- the reaction CH3C(CH)C(CH3)CHO* + O* → CH3C(C)C(CH3)CHO* + OH* on Ru(10-15): RPBE//rev-vdW-DF2 (remark: not checked against measurements) ΔE of reaction with adsorbates at infinite separation -0.41 eV
- amorphous SiOCN network in which 11% of the atoms are hydrogen (simulation cell Si₄₀O₄₀N₁₈C₁₀H₁₄), reaction Si-C + H2 → Si-H + H-C of one molecule with one Si-C bond, at one 1.99 Å bond picked for a low transition state, with the attacked Si bonded to 2 O, 1 N and 1 C, and the leaving C to 4 Si at angles of 101°, 109° and 119° to the bond: PBE0-D3(BJ) on r²SCAN+rVV10 geometries (remark: the same calculation in r2SCAN+rVV10 missed its lab check on reaction energies; the glass is a bond-switching model) energy of reaction from the separated gas molecule and glass, negative when energetically favored -0.33 eV
- Cl-covered Si(001)-2×1, strained by +1.5% in its plane, reaction Ge (second layer) + Si (top layer) → Ge (top layer) + Si (second layer) (direct exchange between the top two layers; the two bonded atoms swap places directly, with no adatom or vacancy to help), 2.44 nm² cell: r²SCAN+rVV10 (remark: not checked against measurements) reaction energy (ΔE_rxn) 0.35 eV
- clean W(110), reaction SiH(NMe2)3 → SiH(NMe2)2* + NMe2* (SiH(NMe2)3 = tris(dimethylamino)silane), 1.13 nm² cell: RPBE//r²SCAN+rVV10 (remark: not checked against measurements) ΔE, separated reactants → adsorbed products -0.42 eV
- AlF* + H* → Al* + HF* on the Rh(211) surface: RPBE//rev-vdW-DF2 (remark: this method puts whole depositions too far uphill) ΔE of reaction with adsorbates at infinite separation 1.88 eV
- the reaction SiHCl3* → SiHCl2* + Cl* on Mo(111): RPBE//rev-vdW-DF2 (remark: not checked against measurements) ΔE of reaction with adsorbates at infinite separation -2.65 eV
- Cu₂O(100) with 5.6 bridging OH/nm² (model of native copper oxide), reaction O-H* + Hf(NMe2)4 → O-Hf(NMe2)3* + HNMe2 (Hf(NMe2)4 = tetrakis(dimethylamido)hafnium) at a full inhibitor layer of bis(dimethylamino)dimethylsilane (bound by SiMe2(NMe2)2 + H* → SiC4H12N* + C2H7N; 1.4 per nm²), 1.43 nm² cell: r²SCAN+rVV10 (remark: not checked against measurements) ΔE, separated reactants → adsorbed products -1.75 eV, reaction energy from the separated reactants to the separated products -1.11 eV
- hydroxylated monoclinic HfO₂(1̄11) with 2.3 terminal OH, 2.3 bridging OH and 2.3 H₂O per nm², etch step *Hf + *OH + HF(g) + NH3(g) → *Hf-F + H2O(g) + NH3(g) (HF turning OH into H2O, with NH3 as the proton's relay), 1.31 nm² cell: r²SCAN+rVV10 (remark: not checked against measurements; the product is barely a minimum) reaction energy to the adsorbed products, referenced to the separated reactants, excluding desorption -2.15 eV